Calculated properties

formula  space group  method  remark  ΔEf [eV/atom]  experimental value
Bi3BrI2Sr6  C2/m, #12  HSE  -  -1.46  -
ordered Si0.5Ge0.5  P-4m2, #115  optPBE-vdW  -  0.02  -
Hg4BeSeTe4  R3m  N12  -  -0.11  -
Mo3N  R-3c, #167  PET-MAD-S 1.6 (machine-learned potential)  -  -0.24  -
Al2SSe2  Cm, #8  MACE-MPA-0+D3(BJ) (machine-learned potential)  -  -0.95  -
Al2N4ScY  C2/m, #12  r²SCAN+D3(BJ)-ATM  -  -1.63  -
RaSrSTe  R3m  rVV10  -  -1.92  -
α-Br3Ti  -  HSE06+D3(BJ)  -  -1.66  formation enthalpy -1.416 eV/atom (298 K)
Ag3Si2  R-3m, #166  RPA@r²SCAN  -  0.33  -
Mo2ReW  P4/mmm, #123  HSE  doubtful: it includes the strain energy of another functional's geometry  0.03  -
Hf3Ru2Pd  P4/mmm  optB88-vdW  doubtful: it includes the strain energy of another functional's geometry  -0.75  -
BiInO4  P2/c, #13  rSCAN  doubtful: it includes the strain energy of another functional's geometry  -1.34  -
NbRuSi  P-6m2, #187  rev-vdW-DF2  -  -0.50  -
InGa3As2Sb2  Amm2  GGA-PBEsol  -  -0.15  -
RhRuTa  P6_3/mmc, #194  MS-PBEl  -  -0.36  -
GaAlTe2  P-6m2  r²SCAN  doubtful: it includes the strain energy of another functional's geometry  -0.46  -